Calculated properties

At the LDA on r2SCAN+rVV10 geometries level, a free-standing HfO2 slab (parent phase: tetragonal P42/nmc, orientation: (001), cation layers: 3) (indices based on a 3.6 × 3.6 × 5.2 Å unit cell, bare surfaces, symmetry preserved) (remark: not checked against measurements) shows an energy of the crystal that it was cut from relative to the bulk monoclinic (P21/c) phase of 114.6 meV per cation. According to r2SCAN+rVV10, the reaction Ru(EtCp)2 → C14H17Ru* + H* (by C-H scission; Ru(EtCp)2 = bis(ethylcyclopentadienyl)ruthenium) at a full inhibitor layer of 2,2,6,6-tetramethyl-3,5-heptanedione (enol) (bound by Hthd → C11H19O2* + ½ H2; 1.9 per nm²) on clean Ru(0001) (1.57 nm² of surface per supercell) (remark: an unconfirmed saddle) has a Bader charge of the reacting C atom at the transition state of -0.17 e and a Bader charge of the reacting H atom at the transition state of -0.09 e. According to hybrid DFT (HSE06), Pd substituting for Si in α-quartz silicon(IV) oxide [P3_221, #154] (total magnetic moment 0 μB for q = -2 and 1 μB for q = -3) (remark: a lower electronic state was found; an unsure charge correction; a lower state was found; such energies were too low in their lab check) has a vertical photoionization energy (electron release from charge -3) of 2.84 eV and a vertical emission energy if radiative (hole capture at charge -3) of 4.98 eV. According to B2GP-PLYP-D3(BJ)//ωB97X-D3(BJ), the formation of the CHI⁺/Br⁻ ion pair in electron collisions with free CHBrI molecules (remark: not checked against measurements) has a thermochemical threshold energy at 0 K of 8.33 eV. At the DFT (r2SCAN) level, an O atom (bonded to 1 In and 2 Ga; to 1 In and 3 Ga without the defect; 1.86 Å from the defect) at an O vacancy holding one H (charge +1; as H on metal; the missing O was bonded to 2 Ga and 1 Zn; nearest metals Zn at 2.2 Å, Ga at 2.2 Å, Ga at 2.4 Å, Zn at 2.8 Å and Ga at 3.2 Å) in InGaZnO4 with an amorphous structure (remark: such values missed their lab check; a learned potential made the glass) shows a quadrupole coupling C_Q of ¹⁷O of -4.67 MHz and a field-gradient asymmetry η of 0.85. At the HSE06-D3(BJ)//r2SCAN+rVV10 with a CCSD(T) cluster correction level, the reaction SnH4(g) → SnH3* + H* (dissociative adsorption) at the two atoms of one dimer (bare Si and bare Si) on H-terminated Si(001)-(2×1) except at the reaction site (slab model with a 2.36 nm² lateral cell) (remark: r2SCAN+rVV10 missed its lab check on barriers; a lower path may exist) shows an activation barrier (from the adsorbed state) of 0.02 eV, a transition-state energy (relative to the separated reactants) of -0.50 eV and a reverse barrier of 2.26 eV. According to HSE06 on r2SCAN+rVV10 geometries, wurtzite AlN co-doped with Zn (16.7% of cation sites) and Zr (16.7% of cation sites) (stress-free, one Al32Zn8Zr8N48 SQS, most favourable unconstrained ferroelectric reversal path identified in a cell of 48 f.u.) (remark: not checked against measurements) has a switching barrier of 68.8 meV per formula unit. At the CCSD(T)//ωB97X-D3(BJ) level, the SnH2 + PH3 dissociation channel of the isolated SnH2(PH3) molecule (remark: not checked against measurements) shows a bond dissociation energy at 0 K of 0.58 eV. At the rev-vdW-DF2 level, the band of the antisymmetric Si-N stretch of NH bonded to two Si (one mode per cell) at the reacting site after the step N-H* + Si(nPr)Cl3 → N-Si(nPr)Cl2* + HCl on β-Si3N4(0001) with 6.0 NH2/nm² and 6.0 NH/nm² (computational cell 1.5 nm² in area) (remark: such values missed their lab check in r2SCAN+rVV10; the product may have lower forms) shows a harmonic wavenumber of 993 cm-1. At the DFT (r2SCAN) level, an O atom (neighbours Zn at 1.94 Å (which has 4 O), In at 2.04 Å (5 O), In at 2.05 Å (5 O); 3.08 Å from the defect) at an O vacancy (charge 0; the missing O was bonded to 2 In and 1 Zn; nearest metals Zn at 1.7 Å, In at 1.9 Å, In at 2.1 Å, In at 3.3 Å and Zn at 3.5 Å) in amorphous mixed oxide of indium, gallium and zinc in the atomic proportions 2:1:3 (remark: not checked against measurements; a learned potential made the glass; it may ionize in a larger cell; with the core hole its sign may differ) shows an initial-state O 1s binding-energy shift (relative to its element's mean in the defect-free film) of -0.97 eV and an initial-state O 1s binding-energy shift (relative to the same atom without the defect) of 0.20 eV. At the PBE0-D3(BJ)/SMD//B3LYP-D4 level, the aqueous cleavage of the Si-N bond of Si(NH2)(OH)2-NH2 (a cluster model of silicon nitride) by acid hydrolysis with H3O⁺ (3 further explicit waters, etchant at 1 mol/L, associative path) (remark: this method missed its lab check) shows a Gibbs energy of the product complex relative to the separated reactants (25 °C) of -93.4 kJ/mol. According to ωB97M-V//ωB97X-D3(BJ), gaseous Sb(vinyl)2 (name: divinylantimony) has a Sb 5p share of the orbital emptied by vertical ionization of 78 %, a C 2p share of the orbital emptied by vertical ionization of 22 % and a root-mean-square radius of the orbital emptied by vertical ionization of 2.1 Å. According to hybrid DFT (HSE06), a substitutional Ni dopant in carbon (C) [Fd-3m, #227] (total magnetic moment 3 μB for q = -1 and 2 μB for q = -2) (remark: from an extrapolated curve; such barriers missed their lab check, and real ones can be far lower) has a classical capture barrier from the configuration-coordinate curves (electron capture at charge -1) of 0.28 eV. At the PBEsol on HSE06 geometries level, Ge on Si's site next to interstitial H in 4H-SiC [P63mc] (4H polytype, charge 0, spin 1/2, on the quasi-cubic site of Si, about Cs symmetry, nucleus: C with 4 Si at 1.89 to 1.91 Å and 1 H at 2.09 Å, 2.09 Å from the atom with the most spin) (remark: this charge is never the stable one) shows an isotropic ¹³C hyperfine coupling a of 14.9 MHz, an axial ¹³C hyperfine coupling b (A∥ = a + 2b) of 4.70 MHz and a net spin on the atom (in its Voronoi cell) of 0.044 electrons. At the harmonic transition-state theory on RPBE//rev-vdW-DF2 level, the reaction Hacac* → acac* + H* on Si-terminated PtSi(011) (axes b < a < c) (Hacac: acetylacetone (enol), acac: acetylacetonate) shows a log10 of the forward rate constant in s⁻¹ (200 °C) of 6.0, a log10 of the forward rate constant in s⁻¹ (300 °C) of 7.4, a log10 of the forward rate constant in s⁻¹ (400 °C) of 8.4, a log10 of the backward rate constant in s⁻¹ (300 °C, per site at unit coverages) of -0.6 and a log10 of the reaction probability per collision from the gas (300 °C) of -5.2. According to ωB97M-V//PBE0-D3(BJ), the gas-phase reaction MoH2(EtCp)2 → Mo(EtCp)2 + H2 (remark: not checked against measurements) has a reaction enthalpy at 298 K of 106.0 kJ/mol. According to r2SCAN+rVV10//rev-vdW-DF2, the elementary step *RuCl2(CO)3 + *SiCl3 → *RuCl(CO)3 + *SiCl4 on the Ru–Si-terminated RuSi(110) surface (CsCl structure) (remark: this method puts whole depositions too far uphill) has a reaction energy (each species adsorbed separately) of 0.84 eV. At the ωB97M-V//ωB97X-D3(BJ) level, gaseous Si(SiH3)3 (name: tris(silyl)silicon) shows a Si 3p share of the orbital emptied by vertical ionization of 80 %, a H 1s share of the orbital emptied by vertical ionization of 13 % and a root-mean-square radius of the orbital emptied by vertical ionization of 1.9 Å. According to HISS, oxygen atom at a regular site near the amorphous SiO2/amorphous InGaZnO4 interface (5.6 Å into the amorphous SiO2 from interface 2, total charge +1, reaction: among the atoms of O-H, a step that breaks O-H and forms O-H) (remark: one path at one site in one model; a more direct path may be much lower; not checked against measurements) has a forward barrier of 0.50 eV and a reverse barrier of 0.05 eV. According to DFT (r2SCAN), monoclinic (P21/c) Hf0.5Zr0.5O2 with Ga on 6.25% of the cation sites and compensating vacancies on 1.56% of the O sites (clamped to the polar phase's (001) plane at -2% biaxial strain, in its own lowest orientation, one quasi-random Hf15Zr15Ga2O63 cell) (remark: not checked against measurements) has an energy relative to the polar Pca21 film of -41.3 meV per formula unit. At the r2SCAN+rVV10 level, La,Nb co-doped antipolar orthorhombic Pbca HfO2 with 6.25% La and 6.25% Nb on the cation sites (no applied stress, one SQS realization with cell contents Hf28La2Nb2O64) shows a mean Bader charge of La of 2.15 e, a mean Bader charge of Hf of 2.73 e, a mean Bader charge of Nb of 2.88 e and a mean Bader charge of O of -1.35 e. At the HSE06 + Boltzmann transport with a constant relaxation time level, CaPtIn2 [Cmcm] (r2SCAN structure, axes a < c < b) (remark: the same calculation in r2SCAN missed its lab check on Hall coefficients for a constant mean free path) shows an ordinary weak-field Hall coefficient at 295 K (negative if electron-like) (field along a) of 0.336 ×10⁻¹⁰ m³/C, an ordinary weak-field Hall coefficient at 295 K (negative if electron-like) (field along b) of 2.20 ×10⁻¹⁰ m³/C, an ordinary weak-field Hall coefficient at 295 K (negative if electron-like) (field along c) of 0.170 ×10⁻¹⁰ m³/C and an ordinary weak-field Hall coefficient at 295 K (negative if electron-like) (averaged over directions) of 0.901 ×10⁻¹⁰ m³/C. At the PBEsol + non-self-consistent spin-orbit coupling on rescaled r2SCAN geometries level, a free-standing 0.67 nm thick (110) film of W [Im-3m] (3 atomic layers, with 7 N atoms/nm² adsorbed in an ordered layer on the top face, 300 K, current along [001]) (remark: not checked against measurements) shows a ballistic conductance per width of 7.85 G₀/nm, a ballistic conductance per cross-sectional area of 0.909 ×10¹⁵ S/m², a ratio to the bulk's ballistic conductance per area of 1.02, a ratio to the bulk's conductivity (at the same constant relaxation time) of 0.682 and a ratio to the clean film's ballistic conductance (along the same crystal direction) of 0.693. At the DFT (r2SCAN) level, aluminum-doped Hf0.5Zr0.5O2 in the polar Pca2_1 phase, Al on 6.25% of cation sites with compensating V_O on 1.56% of O sites (ε = -3% (biaxial), (001) film, Hf15Zr15Al2O63 SQS supercell, uniform P reversal, oxygen moving across the cation planes via a Pbcm structure) (remark: not checked against measurements) shows a switching barrier of 111.9 meV per formula unit, an energy of the reversed state relative to the start, with the dopants left in place of 14.9 meV per formula unit and a spontaneous polarization (half the charge switched along c) of 70.8 μC/cm².